DFT results

1. intermediate in the aqueous cleavage of the W-N bond of WO2(OH)-NHWO2OH (a cluster model of the oxidised surface of a nitride of W) by H2O2 (keeping its O-O bond), 3 further explicit waters, etchant at 1 mol/L, a path on which the metal first binds the new group; at this point: with the bond whole and a new group other than water on the metal: B3LYP-D4/C-PCM W-N distance (bond to the leaving group) 2.401 Å